First-principles data

1. O-site N near the a-HfO2/a-InGaZn4O7 interface, 4.0 Å into the amorphous InGaZn4O7 from interface 2, at a site bonded to 1 Ga + 2 Zn: HSE06 (remark: one site in one model) net spin moment of the cell at charge -1 0.00 μB, nearest-neighbour distance of the N atom (N–Ga), q = -1 1.846 angstrom, intrinsic atomic orbital (IAO) partial charge of N in charge state -1 -1.51 e
2. an extra Ge atom in amorphous Ti42Si8N50, relaxed from the largest voids, mean over sites: r2SCAN (remark: a learned potential made the glass) Bader partial charge of germanium at rest, not at the saddle point -0.47 e, Ge Bader volume at the local minimum 21.3 Å^3, magnetic moment on Ge at its relaxed site 0 μB, first-neighbour distance of the Ge atom at its local energy minimum 2.23 angstrom
3. monoclinic WO3 (P2_1/c, monoclinic), Ce on the W site: HSE06 nearest-neighbour Ce–O distance, charge state +2 2.05 angstrom, Ce off-site displacement, q = +2 0.07 angstrom, nearest-neighbour Ce–O distance, charge state 0 2.04 angstrom, Ce off-site displacement, q = 0 0.14 angstrom, nearest-neighbour Ce–O distance, charge state -2 2.04 angstrom, Ce off-site displacement, q = -2 0.11 angstrom
4. OH adsorbed on Al/Cu-terminated θ-CuAl2(101): RPBE//rev-vdW-DF2 (remark: the same calculation in rev-vdW-DF2 missed its lab check) formation energy referenced to gas-phase H2O and H2 -0.86 eV
5. one Cs atom on free-standing monolayer 1H-MoS2 with three empty S columns about one ring, where it lands: r2SCAN+rVV10 (remark: this method missed its lab check) distance from the sheet's mid-plane 3.73 angstrom
6. BN (F-43m), Mg on B's site next to Mg on B's site, charge -1, spin 1/2, about C2v symmetry, nucleus: B with 4 N at 1.46 to 1.60 Å, 1.46 Å from the atom with the most spin, mean of 2 alike: r2SCAN on HSE06 geometries net unpaired spin inside the atomic Voronoi polyhedron -0.008 electrons
7. hydroxylated α-Al2O3(1-102) surface with 4.1 terminal and 4.1 bridging OH groups per nm², reacted acetylacetone (enol) (split into C5H7O2 (on Al) and H (on O)), coverage 0.82 per nm²: r2SCAN on r2SCAN+rVV10 geometries (remark: other products may be lower) ΔVL on adsorption with respect to the adsorbate-free substrate -0.52 eV
8. Co diffusion along the Σ7 (21-30)[0001] symmetric tilt grain boundary in hcp Ru: r2SCAN (remark: this method missed its lab check) activation enthalpy of diffusion in the [4-510] direction, including any defect formation enthalpy 3.54 eV
9. β-ZrF4(-111) surface, reaction Zr* + 4 F* + 4 Ga(NMe2)3(g) → Zr vacancy + Zr(NMe2)4(g) + 4 GaF(NMe2)2(g) at a top Zr atom (originally bonded to 6 F), 1.80 nm² cell: r2SCAN+rVV10 (remark: this method missed its lab check on which materials etch) net reaction energy per atom removed 4.72 eV
10. β-Si3N4, complex formed by Hf on the Si site and O at an interstitial site, net spin 1 μB at charge -1 and 0 μB at charge -2, in a metastable form at charge -1: HSE06 (remark: one charge is never the lowest (negative U); such energies were too low in their lab check) vertical transition energy for radiative electron capture, initial charge state -1 2.94 eV, vertical photoionization energy for electron emission from charge state -2 4.78 eV, Eem^vert (h⁺ capture, initial q = -2) 0.99 eV, vertical excitation energy from the VBM to the defect level, initial charge state -1 2.82 eV
11. amorphous gallium zinc oxide with an atomic Ga:Zn ratio of 1:5, 12 O atoms (those within 4 Å of the defect) at an O vacancy holding one H (charge -1; as H on metal; the missing O was bonded to 5 Zn; nearest metals Zn at 2.0 Å, Zn at 2.0 Å, Zn at 2.2 Å, Zn at 2.4 Å and Zn at 2.5 Å): r2SCAN (remark: not checked against measurements; a learned potential made the glass; it may ionize in a larger cell; metals trap two of the electrons, and in HSE06 such forms are almost never as stable as charge +1; without the cell's charged background, about 0.2 eV higher per unit of positive charge) site-averaged initial-state O 1s CLBE shift relative to the same sites without the defect -0.05 eV
12. bare Ir(111), ordered monolayer of the carboxylic acid C9H18O2 (R-COOH → RCOO* + ½ H2, R = octyl), 4.49 molecules per nm², 2 per cell: optB88-vdW on rev-vdW-DF2 geometries (remark: not checked against measurements; a thicker slab probably binds a little more strongly) grafting energy per molecule from the vapour onto the ungrafted surface (favourable when negative) -1.67 eV
13. amorphous gallium zinc oxide with an atomic Ga:Zn ratio of 2:1, O atom (bonded to 2 Ga and 1 Zn; to 3 Ga and 1 Zn without the defect; 2.59 Å from the defect) at an O vacancy holding two H (charge +2; as one H on metal and a hydroxyl; the missing O was bonded to 2 Ga and 1 Zn; nearest metals Ga at 1.7 Å, Zn at 2.0 Å, Ga at 2.5 Å, Zn at 2.9 Å and Ga at 3.1 Å): r2SCAN (remark: not checked against measurements; a learned potential made the glass; includes a lasting rearrangement of the glass; without the cell's charged background, about 0.2 eV higher per unit of positive charge; with the core hole its sign may differ) ΔEB(O 1s, initial state) with respect to the pristine-film O average 0.02 eV, initial-state O 1s core-level binding energy shift relative to the same atom in the defect-free structure -0.40 eV
14. surface reaction Rh(CH2CHCH2)3_ads → Rh(CH2CHCH2)2(CH2CHCH)_ads + H_ads on Rh(111) with 7.6 × 10¹⁴ cm⁻² of preadsorbed CO, 1.57 nm² cell: RPBE//rev-vdW-DF2 (remark: an adsorbed state may be short-lived; the reactant is unbound in this method, so this means little) activation energy from the adsorbed reactant 0.81 eV
15. SiO2(101) (α-cristobalite, single SiOH: 4.9 nm⁻²), O atom (bonded to C and Al) of intact adsorbed Al(OEt)3, coverage 0.61 per nm²: r2SCAN ΔSCF on r2SCAN+rVV10 geometries (remark: not checked against measurements) core-level O 1s binding-energy shift (relative to O bonded to C and Al in gaseous Al(OEt)3) -0.63 eV, initial-state part of the O 1s shift (relative to O bonded to C and Al in gaseous Al(OEt)3) -0.15 eV, final-state (screening) part of the O 1s shift (relative to O bonded to C and Al in gaseous Al(OEt)3) -0.48 eV
16. silicon (001) with a three-layer germanium overlayer and a clean (2×1) surface, reaction SiH4(g) → SiH3* + H* (dissociative adsorption) at the two atoms of one dimer (bare Ge and bare Ge), 2.36 nm² cell: r2SCAN+rVV10 (remark: this method missed its lab check on barriers) activation barrier from the adsorbed state 0.68 eV, ETS − E(separated reactants) 0.29 eV, reverse barrier height Eb,rev 1.79 eV, Ea,overall (largest energy increase from any state to a later one) 0.68 eV
17. pristine tungsten (110) substrate, C atom (bonded to H and 2 C, and to 3 W of the surface) of intact adsorbed Mo(C6H6)2, coverage 0.88 per nm²: RPBE ΔSCF on r2SCAN+rVV10 geometries (remark: its lab check passed, but had no case like this; partly dissociated, with a bond stretched by over 18%) EB(C 1s) (EF = 0, calibrated to one experimental line) 284.92 eV
18. monoclinic HfO2 (P2_1/c, monoclinic), complex formed by Sn on the Hf site and Zr on the Hf site, charge -1, spin 1/2, about C1 symmetry, nucleus: Sn with 6 O at 2.07 to 2.36 Å, part of the defect and with the most spin: HSE06 (remark: this charge is never the stable one) net unpaired spin inside the atomic Voronoi polyhedron 0.410 electrons, s contribution to the site's PAW-sphere spin magnetisation 0.530 electrons, site-projected net spin of p character (PAW sphere) 0.042 electrons, atomic d spin population ρd (PAW sphere) -0.003 electrons, f-electron spin density integrated over the atomic PAW sphere 0.002 electrons
19. a single Au adatom at an A step (with a square microfacet) of Hf(0001): transition-state theory on r2SCAN+rVV10 with PBEsol's prefactor (remark: this method missed its lab check on barriers; the slab's magnetism may be an artefact) per-path rate constant for hopping along the foot of the step at 25 °C 11000 s⁻¹, per-path rate constant for hopping along the foot of the step at 100 °C 510000 s⁻¹, per-path rate constant for hopping along the foot of the step at 250 °C 3.9e+07 s⁻¹, per-path rate constant for hopping along the foot of the step at 400 °C 4.3e+08 s⁻¹
20. hydroxylated wurtzite ZnO(0001), with 5.6 bridging OH per nm², surface O atom (bonded to H and 2 Zn; accepting an H bond from O; 0.2 Å above the adsorbate-free surface's top heavy atom) beside the adsorbed product of the step O-H* + InMe2(dmp) → O-InMe(dmp)* + CH4 (dmp = 3-dimethylaminopropyl), coverage 0.92 per nm²: r2SCAN ΔSCF on r2SCAN+rVV10 geometries (remark: its lab check passed, but had no case like this; the slab has an unscreened polarization field; the slab's own field lowers the top's lines by roughly 0.2 eV against the substrate's; the product may have lower forms) binding energy Eb of the oxygen 1s level with respect to the vacuum level of the surface without adsorbates (calibrated to one measured line) 534.45 eV, binding energy offset of the oxygen 1s photoemission peak from the substrate's own peak 1.17 eV, O 1s BE shift from the substrate line (initial-state part only) 0.22 eV
21. Ni(NO) adsorbed on Al-terminated Ni2Al3(10-11): rev-vdW-DF2 (remark: this method missed its lab check; a ligand is bound by another atom than usual; some starts fell apart, so it may be short-lived) formation energy relative to Ni(s), NH3(g), H2O(g) and H2(g) 1.04 eV
22. gas-phase reaction Ga(C2H5)2F + HF → Ga(C2H5)F2 + C2H6: ωB97X-D3(BJ) reaction entropy change ΔS at 298 K and a pressure of 1 bar 10.4 J/(mol K), zero-point energy correction to the reaction enthalpy 8.0 kJ/mol
23. HfZrO4 (Pc), Al on Zr's site next to C on O's site, polar orthorhombic phase, Hf and Zr in alternate (001) planes, charge 0, spin 1/2, on the O site with 1 Hf and 2 Zr at a mean 2.11 Å, about C1 symmetry, nucleus: Zr with 7 O at 2.11 to 2.29 Å, 3.09 Å from the atom with the most spin: PBEsol on HSE06 geometries quadrupole interaction constant eQV_zz/h for zirconium-91 15.5 MHz, net unpaired spin inside the atomic Voronoi polyhedron 0.012 electrons
24. Ta_Hf at the 180° domain wall on (100) in polar orthorhombic HfO2 (space group Pca2_1), with the tetragonal pattern reversed and the polar layers in register, charge +1, defect at (0, 0, 0) of the non-polar parent's cell, one defect per 51 Å² of wall, wall moving with oxygen crossing the cation plane: PBEsol on r2SCAN+rVV10 geometries (remark: not checked against measurements; a well on the path isn't counted; uncorrected for its images' field, which can attract the wall) energy barrier for the domain wall to step through the defect in the easier direction 0.136 eV, Ea for the wall step through the defect, harder direction 0.214 eV, ΔE_barrier for the DW to pass the defect, overall, easier direction 0.178 eV, overall barrier to wall passage through the defect, higher-barrier direction 0.214 eV
25. bare (10-10) surface of GaN, ordered monolayer of the phosphonic acid C18H39O3P (R-PO(OH)2 → RPO3H* + H*, R = octadecyl, H* on a surface anion): rev-vdW-DF2 (remark: not checked against measurements; a small difference, which magnifies errors; at one density or more, protons moved, so the layer isn't quite the equation's product) reaction energy per additional molecule as coverage goes from 2.43 to 3.04 nm⁻² (negative if favourable) -6.8 eV, reaction energy per additional molecule as coverage goes from 3.04 to 4.06 nm⁻² (negative if favourable) -3.0 eV
26. H2 adsorbed on the Al/Ru-terminated RuAl(110) surface: r2SCAN+rVV10//rev-vdW-DF2 (remark: the same calculation in rev-vdW-DF2 missed its lab check; the slab's lower magnetic state isn't used) adsorbate binding energy (negative = attractive) -0.94 eV
27. glassy Ga2O3, O atom (of a hydroxyl; neighbours Ga at 1.85 Å (which has 4 O), Ga at 1.93 Å (5 O); H at 1.021 Å; 1.02 Å from the defect) at interstitial H (charge +1; as a hydroxyl; nearest metals Ga at 2.3 Å, Ga at 2.3 Å, Ga at 2.5 Å, Ga at 2.5 Å and Ga at 3.1 Å): HSE06 ΔSCF on r2SCAN geometries (remark: a learned potential made the glass; without the cell's charged background, about 0.2 eV higher per unit of positive charge) O 1s chemical shift in binding energy, referenced to the average of all O sites in the defect-free film 0.77 eV
28. reaction ZrCp2Cl2* + H* → ZrCp2Cl* + HCl* on Si-terminated ZrSi2(021) (axes c < a < b): harmonic transition-state theory on r2SCAN+rVV10//rev-vdW-DF2 (remark: the same calculation in rev-vdW-DF2 missed its lab check on barriers; a lower path, on which other bonds change too, may exist; the barrier may be far too high, as the path may not begin at the reactant's lowest pose) 200 °C forward rate constant per site at unit coverages, log10(k/s⁻¹) -7.5, 300 °C forward rate constant per site at unit coverages, log10(k/s⁻¹) -3.9, 400 °C forward rate constant per site at unit coverages, log10(k/s⁻¹) -1.4, log10(k_rev/s⁻¹) at 300 °C, per site at unit coverages 10.6
29. cubic Y2O3 (Ia-3, cubic), Ti on the Y site, charge +2, spin 1/2, on the Y site with 6 O at a mean 2.28 Å, about C1 symmetry, nucleus: O with 1 Ti at 1.90 Å and 3 Y at 2.40 to 2.54 Å, 2.83 Å from the atom with the most spin: r2SCAN on HSE06 geometries (remark: in a test radical the isotropic part was over 25% off the all-electron value) Fermi contact hyperfine coupling a_iso of ¹⁷O -10.4 MHz, electron–nuclear dipolar coupling constant T for ¹⁷O (A∥ = A_iso + 2T) -10.2 MHz
30. SiO2 on Si0.75Ge0.25(001) coherently strained to Si, Si dangling bond (backed by two Si and one Ge, a model of the Pb1 centre) near the interface, 1.0 Å into the Si0.75Ge0.25 from interface 1, total charge 0, reaction: Si-F + H2O → Si-OH + HF: r2SCAN (remark: one path at one site in one model; a higher saddle may be missing; only H's modes are counted, with one too many at the saddle; not checked against measurements) forward-barrier shift from zero-point motion with hydrogen 0.018 eV, zero-point vibrational energy (ZPVE) correction to the forward barrier height, deuterium case 0.013 eV, zero-point energy correction to the reverse barrier for hydrogen 0.039 eV, change in reverse barrier height due to zero-point energy, D case 0.028 eV, reaction ZPE change, products minus reactants, with ¹H -0.022 eV, zero-point vibrational energy (ZPVE) correction to the energy of reaction, deuterium case -0.015 eV
31. Sb substituting for Ta in amorphous Ta75Si25, mean over sites: PBEsol on r2SCAN geometries (remark: not checked against measurements; a learned potential made the glass; only 2 sites gave a value; sites were chosen for an easy hop of the host's atom) solute–vacancy binding energy for an adjacent Ta vacancy (positive = attraction) 0.30 eV
32. SrRuO3/t-PbTiO3 (P4mm)/SrRuO3 (001) junction with SrO-terminated electrodes at zero bias (short circuit), 17 cation planes thick, ending in TiO2, cubic perovskite SrRuO3 strained to fit the film, abrupt single-domain model, with Nb in place of all the outermost cations at its top interface, polarized away from the top interface, reached by spontaneous reversal from the opposite polarity: TASK on r2SCAN+rVV10 geometries (remark: not checked against measurements; sensitive to the k-mesh; carriers spilled into the film in r2SCAN+rVV10, so barriers and fields reflect a pinned band edge, not the interface; electrons in the film probably pin an interface's barrier; sensitive to spin in the reference capacitor; a band edge is near the Fermi level in r2SCAN+rVV10, so carriers may spill into the film in the reference capacitor) shift of the top interface's electron barrier from the stoichiometric interface's (with the stoichiometric capacitor polarized the opposite way) 0.26 eV